compound  space group  system  method  remark  result
thiospinel CuRh2S4  -  r2SCAN-relaxed structure  HSE06 + Boltzmann transport with a constant mean free path  the same calculation in r2SCAN missed its lab check; the mean Hall coefficient's sign depends on the scattering that is assumed  ordinary Hall coefficient for ωcτ ≪ 1 at 295 K (RH < 0 for electrons) -3.08 ×10⁻¹⁰ m³/C
orthorhombic Hf2Al3  Fdd2, orthorhombic  crystal structure from r2SCAN, cell edges c, a, b in order of increasing length  LAK + Boltzmann transport with a constant mean free path  the same calculation in r2SCAN missed its lab check  ordinary low-field Hall coefficient RH for B ∥ a at 295 K (negative for electrons) 4.17 ×10⁻¹⁰ m³/C; low-field Hall coefficient R0 for H ∥ b at T = 295 K 2.75 ×10⁻¹⁰ m³/C; low-field ordinary Hall coefficient RH at 295 K for B ∥ c 5.44 ×10⁻¹⁰ m³/C; orientationally averaged weak-field ordinary Hall coefficient at 295 K 4.12 ×10⁻¹⁰ m³/C
cubic yttrium dodecaboride  Fm-3m, cubic  r2SCAN-relaxed structure  LAK + Boltzmann transport with a constant relaxation time  the same calculation in r2SCAN missed its lab check on Hall coefficients for a constant mean free path  ordinary Hall coefficient for ωcτ ≪ 1 at 295 K (RH < 0 for electrons) -4.53 ×10⁻¹⁰ m³/C
MgAlSi  Pnma  r2SCAN structure, axes b < a < c  r2SCAN + Boltzmann transport with a constant mean free path  this method missed its lab check; a component's sign depends on the scattering that is assumed; so anisotropic that a polycrystal's value can lie far from the mean  ordinary low-field Hall coefficient RH for B ∥ a at 295 K (negative for electrons) -0.368 ×10⁻¹⁰ m³/C; low-field Hall coefficient R0 for H ∥ b at T = 295 K -2.09 ×10⁻¹⁰ m³/C; low-field ordinary Hall coefficient RH at 295 K for B ∥ c -1.69 ×10⁻¹⁰ m³/C; orientationally averaged weak-field ordinary Hall coefficient at 295 K -1.38 ×10⁻¹⁰ m³/C
D022 HfGa3  I4/mmm, tetragonal  r2SCAN-relaxed structure  LAK + Boltzmann transport with a constant mean free path  the same calculation in r2SCAN missed its lab check; the mean Hall coefficient's sign depends on the scattering that is assumed  ordinary low-field Hall coefficient RH for B ∥ a at 295 K (negative for electrons) 2.32 ×10⁻¹⁰ m³/C; low-field ordinary Hall coefficient RH at 295 K for B ∥ c 2.41 ×10⁻¹⁰ m³/C; orientationally averaged weak-field ordinary Hall coefficient at 295 K 2.35 ×10⁻¹⁰ m³/C
monoclinic BiRe2O6  C2/c, monoclinic  crystal structure from r²SCAN, cell edges b, c, a in order of increasing length  r2SCAN with spin–orbit coupling + Boltzmann transport with a constant mean free path  the same calculation in r2SCAN missed its lab check; so anisotropic that a polycrystal's value can lie far from the mean  orientationally averaged weak-field ordinary Hall coefficient at 295 K -3.73 ×10⁻¹⁰ m³/C
LuCd3  Cmcm  r2SCAN structure, axes c < a < b  HSE06 + Boltzmann transport with a constant mean free path  the same calculation in r2SCAN missed its lab check; the mean Hall coefficient's sign depends on the scattering that is assumed  ordinary low-field Hall coefficient RH for B ∥ a at 295 K (negative for electrons) -0.817 ×10⁻¹⁰ m³/C; low-field Hall coefficient R0 for H ∥ b at T = 295 K 0.295 ×10⁻¹⁰ m³/C; low-field ordinary Hall coefficient RH at 295 K for B ∥ c 0.119 ×10⁻¹⁰ m³/C; orientationally averaged weak-field ordinary Hall coefficient at 295 K -0.134 ×10⁻¹⁰ m³/C
hexagonal SnNb3S6  P6_322, hexagonal  r2SCAN-relaxed structure  r2SCAN with spin–orbit coupling + Boltzmann transport with a constant relaxation time  the same calculation in r2SCAN missed its lab check on Hall coefficients for a constant mean free path; so anisotropic that a polycrystal's value can lie far from the mean  ordinary low-field Hall coefficient RH for B ∥ a at 295 K (negative for electrons) 5.15 ×10⁻¹⁰ m³/C; low-field ordinary Hall coefficient RH at 295 K for B ∥ c 14.1 ×10⁻¹⁰ m³/C; orientationally averaged weak-field ordinary Hall coefficient at 295 K 8.14 ×10⁻¹⁰ m³/C
orthorhombic TiNiAs  Pnma, orthorhombic  r2SCAN-relaxed structure, b < a < c  r2SCAN + Boltzmann transport with a constant relaxation time  this method missed its lab check on Hall coefficients for a constant mean free path; a component's sign depends on the scattering that is assumed  ordinary low-field Hall coefficient RH for B ∥ a at 295 K (negative for electrons) 0.652 ×10⁻¹⁰ m³/C; low-field Hall coefficient R0 for H ∥ b at T = 295 K -0.133 ×10⁻¹⁰ m³/C; low-field ordinary Hall coefficient RH at 295 K for B ∥ c 3.31 ×10⁻¹⁰ m³/C; orientationally averaged weak-field ordinary Hall coefficient at 295 K 1.28 ×10⁻¹⁰ m³/C
hexagonal LiZnGe  P-6m2, hexagonal  r2SCAN-relaxed structure  r2SCAN + Boltzmann transport with a constant relaxation time  this method missed its lab check on Hall coefficients for a constant mean free path; so anisotropic that a polycrystal's value can lie far from the mean  ordinary low-field Hall coefficient RH for B ∥ a at 295 K (negative for electrons) 5.89 ×10⁻¹⁰ m³/C; low-field ordinary Hall coefficient RH at 295 K for B ∥ c 4.54 ×10⁻¹⁰ m³/C; orientationally averaged weak-field ordinary Hall coefficient at 295 K 5.44 ×10⁻¹⁰ m³/C
Sc2Pt  Pnma  r2SCAN structure, axes b < a < c  r2SCAN with spin–orbit coupling + Boltzmann transport with a constant mean free path  the same calculation in r2SCAN missed its lab check; so anisotropic that a polycrystal's value can lie far from the mean  ordinary low-field Hall coefficient RH for B ∥ a at 295 K (negative for electrons) -4.63 ×10⁻¹⁰ m³/C; low-field Hall coefficient R0 for H ∥ b at T = 295 K -6.46 ×10⁻¹⁰ m³/C; low-field ordinary Hall coefficient RH at 295 K for B ∥ c 5.46 ×10⁻¹⁰ m³/C; orientationally averaged weak-field ordinary Hall coefficient at 295 K -1.88 ×10⁻¹⁰ m³/C
D024 TiPt3  -  r2SCAN-relaxed structure  r2SCAN with spin–orbit coupling + Boltzmann transport with a constant mean free path  the same calculation in r2SCAN missed its lab check  ordinary low-field Hall coefficient RH for B ∥ a at 295 K (negative for electrons) -0.052 ×10⁻¹⁰ m³/C; low-field ordinary Hall coefficient RH at 295 K for B ∥ c 82.7 ×10⁻¹⁰ m³/C; orientationally averaged weak-field ordinary Hall coefficient at 295 K 27.5 ×10⁻¹⁰ m³/C
tetragonal Ca5Si3  I4/mcm, tetragonal  r2SCAN-relaxed structure  LAK + Boltzmann transport with a constant mean free path  the same calculation in r2SCAN missed its lab check; the structure isn't fully relaxed; its Fermi surface is small, so slight doping could change this greatly; the mean Hall coefficient's sign depends on the scattering that is assumed  ordinary low-field Hall coefficient RH for B ∥ a at 295 K (negative for electrons) 6.06 ×10⁻¹⁰ m³/C; low-field ordinary Hall coefficient RH at 295 K for B ∥ c -122 ×10⁻¹⁰ m³/C; orientationally averaged weak-field ordinary Hall coefficient at 295 K -36.8 ×10⁻¹⁰ m³/C
hexagonal La3TiBi5  P6_3/mcm, hexagonal  r2SCAN-relaxed structure  r2SCAN + Boltzmann transport with a constant mean free path  this method missed its lab check; without dispersion, so weakly bound layers or chains may lie too far apart; the mean Hall coefficient's sign depends on the scattering that is assumed; so anisotropic that a polycrystal's value can lie far from the mean  ordinary low-field Hall coefficient RH for B ∥ a at 295 K (negative for electrons) 7.52 ×10⁻¹⁰ m³/C; low-field ordinary Hall coefficient RH at 295 K for B ∥ c -23.4 ×10⁻¹⁰ m³/C; orientationally averaged weak-field ordinary Hall coefficient at 295 K -2.80 ×10⁻¹⁰ m³/C
orthorhombic nickel monophosphide  Pbca, orthorhombic  r²SCAN geometry, a < c < b setting  HSE06 + Boltzmann transport with a constant relaxation time  the same calculation in r2SCAN missed its lab check on Hall coefficients for a constant mean free path; the mean Hall coefficient's sign depends on the scattering that is assumed  ordinary low-field Hall coefficient RH for B ∥ a at 295 K (negative for electrons) 6.79 ×10⁻¹⁰ m³/C; low-field Hall coefficient R0 for H ∥ b at T = 295 K -1.79 ×10⁻¹⁰ m³/C; low-field ordinary Hall coefficient RH at 295 K for B ∥ c -12.0 ×10⁻¹⁰ m³/C; orientationally averaged weak-field ordinary Hall coefficient at 295 K -2.35 ×10⁻¹⁰ m³/C
C11b Zr2Pd  -  -  r2SCAN + Boltzmann transport with electron-phonon scattering  this method missed its lab check on Hall coefficients for a constant mean free path  ordinary low-field Hall coefficient RH for B ∥ a at 295 K (negative for electrons) 2.94 ×10⁻¹⁰ m³/C; low-field ordinary Hall coefficient RH at 295 K for B ∥ c -3.52 ×10⁻¹⁰ m³/C; orientationally averaged weak-field ordinary Hall coefficient at 295 K 0.790 ×10⁻¹⁰ m³/C; phonon-limited Hall mobility at 295 K from direction-averaged transport coefficients 3.9 cm²/(V s)
hexagonal HfNiAl  P-62m, hexagonal  r2SCAN-relaxed structure  PBEsol + Boltzmann transport with a constant mean free path  the same calculation in r2SCAN missed its lab check; so anisotropic that a polycrystal's value can lie far from the mean  ordinary low-field Hall coefficient RH for B ∥ a at 295 K (negative for electrons) 1.94 ×10⁻¹⁰ m³/C; low-field ordinary Hall coefficient RH at 295 K for B ∥ c 85.4 ×10⁻¹⁰ m³/C; orientationally averaged weak-field ordinary Hall coefficient at 295 K 29.8 ×10⁻¹⁰ m³/C
trigonal barium disilicide  -  -  PBEsol + Boltzmann transport with electron-phonon scattering  the same calculation in r2SCAN missed its lab check on Hall coefficients for a constant mean free path  ordinary low-field Hall coefficient RH for B ∥ a at 295 K (negative for electrons) -2.38 ×10⁻¹⁰ m³/C; low-field ordinary Hall coefficient RH at 295 K for B ∥ c -1.92 ×10⁻¹⁰ m³/C; orientationally averaged weak-field ordinary Hall coefficient at 295 K -2.22 ×10⁻¹⁰ m³/C; phonon-limited Hall mobility at 295 K from direction-averaged transport coefficients 8.5 cm²/(V s)
Heusler YPd2Pb  -  r2SCAN-relaxed structure  HSE06 + Boltzmann transport with a constant relaxation time  the same calculation in r2SCAN missed its lab check on Hall coefficients for a constant mean free path; the lattice has imaginary phonons at 295 K in one or more functionals  ordinary Hall coefficient for ωcτ ≪ 1 at 295 K (RH < 0 for electrons) 2.74 ×10⁻¹⁰ m³/C
hexagonal Mg3Hg  P6_3/mmc, hexagonal  r2SCAN-relaxed structure  PBEsol + Boltzmann transport with a constant mean free path  the same calculation in r2SCAN missed its lab check; a component's sign depends on the scattering that is assumed  ordinary low-field Hall coefficient RH for B ∥ a at 295 K (negative for electrons) -4.71 ×10⁻¹⁰ m³/C; low-field ordinary Hall coefficient RH at 295 K for B ∥ c -0.916 ×10⁻¹⁰ m³/C; orientationally averaged weak-field ordinary Hall coefficient at 295 K -3.45 ×10⁻¹⁰ m³/C
orthorhombic LuIrSi  Pnma, orthorhombic  r2SCAN-relaxed structure, b < a < c  HSE06 + Boltzmann transport with a constant relaxation time  the same calculation in r2SCAN missed its lab check on Hall coefficients for a constant mean free path; the mean Hall coefficient's sign depends on the scattering that is assumed  ordinary low-field Hall coefficient RH for B ∥ a at 295 K (negative for electrons) 10.3 ×10⁻¹⁰ m³/C; low-field Hall coefficient R0 for H ∥ b at T = 295 K 8.80 ×10⁻¹⁰ m³/C; low-field ordinary Hall coefficient RH at 295 K for B ∥ c -5.00 ×10⁻¹⁰ m³/C; orientationally averaged weak-field ordinary Hall coefficient at 295 K 4.71 ×10⁻¹⁰ m³/C
tetragonal SrIn4  I4/mmm, tetragonal  r2SCAN-relaxed structure  r2SCAN with spin–orbit coupling + Boltzmann transport with a constant relaxation time  the same calculation in r2SCAN missed its lab check on Hall coefficients for a constant mean free path; so anisotropic that a polycrystal's value can lie far from the mean  ordinary low-field Hall coefficient RH for B ∥ a at 295 K (negative for electrons) 2.87 ×10⁻¹⁰ m³/C; low-field ordinary Hall coefficient RH at 295 K for B ∥ c 9.65 ×10⁻¹⁰ m³/C; orientationally averaged weak-field ordinary Hall coefficient at 295 K 5.13 ×10⁻¹⁰ m³/C
ScRh3  Pm-3m  -  PBEsol + Boltzmann transport with electron-phonon scattering  the same calculation in r2SCAN missed its lab check on Hall coefficients for a constant mean free path  ordinary Hall coefficient for ωcτ ≪ 1 at 295 K (RH < 0 for electrons) 2.01 ×10⁻¹⁰ m³/C; phonon-limited Hall mobility μH at 295 K 15 cm²/(V s)
orthorhombic V3CAs  Cmcm, orthorhombic  r²SCAN geometry, a < c < b setting  PBEsol + Boltzmann transport with a constant relaxation time  the same calculation in r2SCAN missed its lab check on Hall coefficients for a constant mean free path  ordinary low-field Hall coefficient RH for B ∥ a at 295 K (negative for electrons) -2.20 ×10⁻¹⁰ m³/C; low-field Hall coefficient R0 for H ∥ b at T = 295 K -0.587 ×10⁻¹⁰ m³/C; low-field ordinary Hall coefficient RH at 295 K for B ∥ c -3.67 ×10⁻¹⁰ m³/C; orientationally averaged weak-field ordinary Hall coefficient at 295 K -2.15 ×10⁻¹⁰ m³/C